crystal	case	method	remark	energy change on moving the solute from a substitutional site in bulk W to the segregation site [eV]
Si at the Σ7 (321)[-111] symmetric tilt grain boundary in bcc W	substituting for W 0.6 Å from the boundary plane, one solute atom per 0.94 nm²	r2SCAN	this method missed its lab check	-1.26